DFT results

Ba2Cu2ThTe5 (space group C2/m) was studied in r2SCAN+rVV10, where its bulk modulus K equals 40 GPa.
Within PBEsol, Fe2MnAl (space group I4/mmm) (remark: relaxed again into space group I4/mmm) is found to have a maximum spin polarization of the phonon-limited current over all directions of 0.00 %, an unsigned mean current spin polarisation with phonon scattering alone of 0.00 % and a minimum eigenvalue of the electron-phonon resistivity tensor ρe-ph at room temperature of 165.60 μΩ cm.